With r2SCAN meta-GGA, we obtain for W-doped SnO2 (P42/mnm, 3.12% of Sn sites substituted, 8.6×10²⁰ cm⁻³) (periodic dopants in the neutral charge state, lattice vectors of the r2SCAN-relaxed undoped host, spin-orbit effects omitted) (remark: not checked against measurements) a Fermi level above the conduction band edge (undoped host with as many electrons in jellium) of 1.117 eV.